DFT results

At the PET-OMAD-S (machine-learned potential) level, the (1 1 0) facet of ordered Ta₀.₅Nb₀.₅W in #225 (9.1 Å thick layer) shows a surface energy σ of 3.0 J/m².
At the MS-PBEl level, the palladium tin telluride Pd₅SnTe₂ in #69 shows a mean density of states in a window of roughly ±0.4 eV centred on EF of 0.407 states/eV per atom.
According to DFT (LDA), a neutral Al vacancy in ScTiCu4GaAl in P4/mmm (32-atom cell, from the pure elements) (remark: doubtful: it includes the strain energy of another functional's geometry) has a formation enthalpy of 3.5 eV.
According to MACE-MPA-0 (machine-learned potential), MgLa3Y2 in P4/mmm has a lowest q = 0 optical phonon frequency ν_opt (minus sign if imaginary) of 50.19 cm⁻¹.
According to DFT (LDA), the (0 0 1) facet of TaPt₂ intermetallic in #139 (16.8 Å thick layer) has a workfunction of 5.7 eV.
According to PBE0@PBE, InTlB₂O₆ in #148 has a theoretical electronic band gap of 3.9 eV.
At the DFT (PBEsol) level, BaNiGa2 in P21/m shows a mean density of states in a window of roughly ±0.4 eV centred on EF of 0.591 states/eV per atom.
At the DFT (PBEsol) level, aluminum at the zinc position in CoPtZn₂ intermetallic in #123 (1 out of 16) shows a substitutional energy of -1.2 eV.
At the PET-MAD-S 1.6 (machine-learned potential) level, MgSc4Zr in P4/mmm (remark: without LO-TO splitting) shows a top zone-centre optical mode of 239 cm⁻¹.
At the SCAN+rVV10 level, Lu substituting for Bi in La2BiO2 in I4/mmm (1 in 5) (remark: doubtful: a missing or small moment may come from starting with too little spin, or none) shows a mean density of states in a window of roughly ±0.4 eV centred on EF of 0.205 states/eV per atom.
At the DFT (PBEsol) level, V₆Pd₃Ni₂Ag intermetallic in #12 shows a K0 of 213 GPa.
According to DFT (PBEsol), a neutral Ga vacancy (3-fold site) in YGa6 in P4/nbm (28-atom cell, Ga-rich) has a formation enthalpy of 1.1 eV.